Mo3Sb2 (space group R-3m, #166) by DFT (PBEsol) → enthalpy of formation 0.21 eV atom⁻¹
Ba3SiS (space group P3m1, #156), at p = 2 GPa by DFT (PBEsol) (remark: doubtful) → unit-cell parameter c 7.966 Å
Pb2SSe (space group R-3m, #166), under uniaxial strain of +3% in the [0001] direction by DFT (PBE) → unit cell dimension a 4.274 Å, unit-cell parameter c 21.78 Å, calculated density 7.597 g/cc, average nearest-neighbour interatomic distance 3.044 Å, shortest Pb–neighbor distance in the first coordination shell 3.024 Å, longest Pb–neighbour distance in the first coordination sphere 3.103 Å
Fe5Pt3Ni2 (space group P4/mmm, #123), under biaxial strain of -1.5% in the (100) plane by EAM (force field) → V/N 12.0 Å³ per atom
Cd2AsCl (space group P3m1, #156) by PBE+D3(BJ) → G_Hill 6.44 GPa, Young's modulus (Voigt–Reuss–Hill average) 18.05 GPa, elastic stiffness c11 56.70 GPa, elastic stiffness c12 46.27 GPa, elastic stiffness c13 18.14 GPa, elastic stiffness c33 30.52 GPa
Ga3AlPSb3 (space group Cm) by DFT (PBE) → V/N 27.6 Å³ per atom
Ti2Ag (space group P63/mmc, #194) by r2SCAN meta-GGA → calculated band gap 0.00 eV
AlB2-type TiB2, under biaxial strain of -1% in the (11-20) plane by revPBE → density of electronic states g(E) within roughly 0.2 eV on either side of the Fermi level 0.121 states/eV per atom
L10 NiZn, under biaxial strain of +3% in the (001) plane by DFT (PBE) → lowest q = 0 optical phonon frequency ν_opt (minus sign if imaginary) 215.8 cm⁻¹
ScAlGaN3 (space group P3m1) by DFT (PBEsol) → lowest q = 0 optical phonon frequency ν_opt (minus sign if imaginary) 134.7 cm⁻¹, mean high-frequency relative permittivity 8.001, isotropically averaged refractive index n(λ → ∞) 2.829
ScLuO3 (space group P3m1, #156), under biaxial strain of +2.4% in the (0001) plane by SevenNet-0 (machine-learned potential) → V/N 12.2 Å³ per atom
GeSi6C6Sn (space group R3m, #160), uniaxial [11-20] strain of +2%, laterally clamped by DFT (PBE) → density of electronic states g(E) within roughly 0.4 eV on either side of the Fermi level 0.120 states/eV per atom, strain energy per atom 4.341 meV/atom, stress along the uniaxial loading direction (positive for tension) 5.689 GPa